Formula & Case & Theory & Remark & Result \\
\hline
second transition state in the aqueous cleavage of the Si-Si bond of Si(SiH3)2F-SiH3 (a cluster model of silicon) by HF & 3 further explicit waters, etchant at 1 mol/L, associative path; at this point: Si-Si breaks and H transfer & ωB97M-V/SMD//B3LYP-D4 & the vibrations don't confirm a saddle & Si–Si(leaving group) Wiberg bond index 0.20; IAO atomic charge at the Si centre 1.08 e; net atomic charge of the leaving Si from IAO population analysis -0.19 e \\
first transition state in the aqueous cleavage of the Si-Si bond of SiH2F-SiH3 (a cluster model of silicon) by water & 3 further explicit waters, in pure water, associative path; at this point: Si-O forms and 2 H transfers & ωB97M-V/SMD//B3LYP-D4 & - & Si–Si(leaving group) Wiberg bond index 0.94; IAO atomic charge at the Si centre 0.93 e; net atomic charge of the leaving Si from IAO population analysis 0.30 e; Si-O Wiberg bond order (forming bond) 0.45 \\
the second intermediate in the aqueous oxidation of the Si-Si bond of SiH2(OH)-SiH(SiH3)2 (a cluster model of silicon) by peracetic acid & 3 further explicit waters, etchant at 1 mol/L, multistep oxidation; at this point: adduct & ωB97M-V/SMD//B3LYP-D4 & - & Si–Si(leaving group) Wiberg bond index 0.94; IAO atomic charge at the Si centre 0.86 e; net atomic charge of the leaving Si from IAO population analysis -0.05 e \\
second transition state in the aqueous cleavage of the Si-Si bond of Si(OH)3-SiH3 (a cluster model of silicon) by OH⁻ & 1 further explicit water, etchant at 1 mol/L, associative path; at this point: Si-Si breaks & ωB97M-V/SMD//B3LYP-D4 & - & Si–Si(leaving group) Wiberg bond index 0.41; IAO atomic charge at the Si centre 1.77 e; net atomic charge of the leaving Si from IAO population analysis -0.16 e \\
first transition state in the aqueous cleavage of the Si-Si bond of Si(OH)2-Si on an edge of a ten-atom cage cut from silicon and capped with H, as on a (100) face (a cluster model of silicon) by water & 3 further explicit waters, in pure water, direct path with no adduct; at this point: Si-O forms, Si-Si breaks and H transfer & ωB97M-V/SMD//B3LYP-D4 & - & Si–Si(leaving group) Wiberg bond index 0.19; IAO atomic charge at the Si centre 1.49 e; net atomic charge of the leaving Si from IAO population analysis -0.41 e; Si-O Wiberg bond order (forming bond) 0.58 \\
second intermediate in the aqueous cleavage of the Si-Si bond of SiF-Si at a corner of a ten-atom cage cut from silicon and capped with H, as on a (111) face (a cluster model of silicon) by HF & 3 further explicit waters, etchant at 1 mol/L, associative path; at this point: with the bond broken and a new group on the center & ωB97M-V/SMD//B3LYP-D4 & - & Si–Si(leaving group) Wiberg bond index 0.04; IAO atomic charge at the Si centre 1.13 e; net atomic charge of the leaving Si from IAO population analysis -0.23 e \\
second transition state in the aqueous oxidation of the Si-Si bond of Si(SiH3)(OH)2-SiH3 (a cluster model of silicon) by H2O2 with HF & 3 further explicit waters, etchant at 1 mol/L, its parts already together, multistep oxidation; at this point: Si-O forms, Si-Si breaks, O-O breaks and 2 H transfers & ωB97M-V/SMD//B3LYP-D4 & - & Si–Si(leaving group) Wiberg bond index 0.69; IAO atomic charge at the Si centre 1.24 e; net atomic charge of the leaving Si from IAO population analysis 0.31 e \\
the second transition state in the aqueous cleavage of the Si-Si bond of Si(OSiH3)2(SiH3)-SiH3 (a cluster model of silicon under its native oxide) by HF2⁻ & 3 further explicit waters, etchant at 1 mol/L, associative path; at this point: Si-Si breaks & ωB97M-V/SMD//B3LYP-D4 & - & Si–Si(leaving group) Wiberg bond index 0.24; IAO atomic charge at the Si centre 1.46 e; net atomic charge of the leaving Si from IAO population analysis -0.20 e \\
first transition state in the aqueous oxidation of the Si-Si bond of Si(OH)-Si at a corner of a ten-atom cage cut from silicon and capped with H, as on a (111) face (a cluster model of silicon) by H2O2 & 3 further explicit waters, etchant at 1 mol/L, multistep oxidation; at this point: Si-O forms and H transfer & ωB97M-V/SMD//B3LYP-D4 & - & Si–Si(leaving group) Wiberg bond index 0.92; IAO atomic charge at the Si centre 0.68 e; net atomic charge of the leaving Si from IAO population analysis 0.17 e; Si-O Wiberg bond order (forming bond) 0.32 \\
third transition state in the aqueous oxidation of the Si-Si bond of SiH(OH)-Si on an edge of a ten-atom cage cut from silicon and capped with H, as on a (100) face (a cluster model of silicon) by H2O2 & 3 further explicit waters, etchant at 1 mol/L, multistep oxidation; at this point: Si-O forms, Si-Si breaks, O-O breaks and 3 H transfers & ωB97M-V/SMD//B3LYP-D4 & - & Si–Si(leaving group) Wiberg bond index 0.66; IAO atomic charge at the Si centre 0.90 e; net atomic charge of the leaving Si from IAO population analysis -0.01 e \\
second transition state in the aqueous oxidation of the Si-Si bond of Si(SiH3)F2-SiH3 (a cluster model of silicon) by peracetic acid & 3 further explicit waters, etchant at 1 mol/L, multistep oxidation; at this point: Si-O forms, Si-Si breaks and O-O breaks & ωB97M-V/SMD//B3LYP-D4 & - & Si–Si(leaving group) Wiberg bond index 0.71; IAO atomic charge at the Si centre 1.27 e; net atomic charge of the leaving Si from IAO population analysis 0.34 e \\
first transition state in the aqueous oxidation of the Si-Si bond of Si(SiH3)(PH2)(OH)-SiH3 (a cluster model of silicon with phosphorus) by peracetic acid & 3 further explicit waters, etchant at 1 mol/L, multistep oxidation; at this point: Si-O forms and H transfer & ωB97M-V/SMD//B3LYP-D4 & - & Si–Si(leaving group) Wiberg bond index 0.94; IAO atomic charge at the Si centre 0.72 e; net atomic charge of the leaving Si from IAO population analysis 0.34 e; Si-O Wiberg bond order (forming bond) 0.22 \\